monoclinic Ag2CdGeTe3Se (Cm, monoclinic)
functional: r²SCAN
G: 14 GPa
Young modulus: 38 GPa

hexagonal Sc4SbS3 (P63/mmc, hexagonal)
functional: r²SCAN
G: 57 GPa
Young modulus: 143 GPa

monoclinic Na2Zn2S3 (P21/c, monoclinic)
functional: r2SCAN+rVV10
G: 17 GPa
Young modulus: 44 GPa

orthorhombic ZrCoGe (Pnma, orthorhombic)
functional: r²SCAN
G: 84 GPa
Young modulus: 211 GPa